transition-state theory on ωB97M-V//r2SCAN+rVV10 gives the reaction HCOOH → CH2O2(CH3)* (in which the surface's Si-C bond parts, with what it took from the surface in brackets) on methyl-functionalized amorphous SiO$_{2}$ (model of SiOCH) with 2.8 Si-CH$_{3}$/nm² and 1.4 OH/nm² (10 Pa gas pressure, 1.45 nm² cell) (remark: r2SCAN+rVV10 missed its lab check on sticking probabilities; one patch of a glass that a learned potential made; the slab may have a lower form; with estimated vibrations) a log10 of the net rate per site in s⁻¹, ignoring competing reactions (150 °C) of -30.8, a log10 of the net rate per site in s⁻¹, ignoring competing reactions (250 °C) of -25.1, a log10 of the net rate per site in s⁻¹, ignoring competing reactions (350 °C) of -21.2 and a log10 of the net rate per site in s⁻¹, ignoring competing reactions (450 °C) of -18.4.